At the r2SCAN+rVV10 level, cubic MgPd(110) on top of D0a Cu3Al(100) shows a work of separation of 2.83 J/m², a minimum interfacial distance of 2.53 Å and a contact potential difference Φ(MgPd) − Φ(Cu3Al) of -0.678 eV.
At the r2SCAN+rVV10 level, tetragonal Pb2ZrTiO6(100) [perovskite (110)] on top of orthorhombic ZrGeTe4(010) shows a work of separation of 0.299 J/m², a minimum interfacial distance of 2.03 Å and a dipole potential step across the interface of -0.116 eV.
At the r2SCAN+rVV10 level, tetragonal BaO2(001) on top of ε-GaSe(0001) shows a work of separation of 0.321 J/m², a minimum interfacial distance of 3.00 Å and a dipole potential step across the interface of -0.282 eV.
According to HSE06+SOC, the junction between In0.4375Al0.25Ga0.3125As0.5P0.5 and In0.4375Al0.5625As0.8125P0.1875 on a (001) InP substrate has a conduction-band edge of In0.4375Al0.5625As0.8125P0.1875 above that of In0.4375Al0.25Ga0.3125As0.5P0.5 of 0.185 eV, a valence-band edge of In0.4375Al0.25Ga0.3125As0.5P0.5 above that of In0.4375Al0.5625As0.8125P0.1875 of 0.0788 eV, a calculated E_g(In0.4375Al0.25Ga0.3125As0.5P0.5) of 1.37 eV and a calculated E_g(In0.4375Al0.5625As0.8125P0.1875) of 1.63 eV.
According to r2SCAN+rVV10 with HSE06 band edges, anosovite-type Ta3N5(023) covered by trigonal SrZn2P2(0001) has a valence-band edge of SrZn2P2 above that of Ta3N5 of 1.20 eV and a conduction-band edge of SrZn2P2 above that of Ta3N5 of 0.409 eV.
At the r2SCAN+rVV10 with HSE06 band edges level, columbite-type CaNb2O6(100) covered by orthorhombic LaYO3(110) shows a valence-band edge of LaYO3 above that of CaNb2O6 of 0.332 eV and a conduction-band edge of LaYO3 above that of CaNb2O6 of 1.40 eV.
At the r2SCAN+rVV10 level, I4/mmm In(101) on P-4m2 InGaAs2(112) [zincblende (110)] (remark: this method failed a lab check: work of separation) shows a work of separation of 0.721 J/m².
According to r2SCAN+rVV10 with HSE06 band edges, cubic CaS(100) covered by SiO2(110) [I-42d] has a valence-band edge of SiO2 above that of CaS of -3.10 eV and a conduction-band edge of SiO2 above that of CaS of 1.33 eV.
According to r²SCAN, the (10-12) surface of Mg2CdO3 [P-3m1] has a VBM depth below vacuum of 5.3 eV.
At the r2SCAN+rVV10 with HSE06 band edges level, tetragonal SnO2(100) covered by cubic AlAs(110) shows a valence-band edge of AlAs above that of SnO2 of 2.93 eV and a conduction-band edge of AlAs above that of SnO2 of 2.06 eV.
At the r2SCAN+rVV10 level, fcc Cu(100) on top of face-centered cubic Pd(100) shows a work of separation of 3.86 J/m², a minimum interfacial distance of 2.46 Å and a contact potential difference Φ(Cu) − Φ(Pd) of -0.565 eV.
At the r2SCAN+rVV10 with HSE06 band edges level, orthorhombic ZrPtGe(100) on a stannite-type Ag2ZnSnS4(110) substrate, lattice match 2 (remark: this method failed a lab check: a barrier's change between two metals on one substrate) shows a Φ_Bn of -0.00609 eV and a Φ_Bp of 1.33 eV.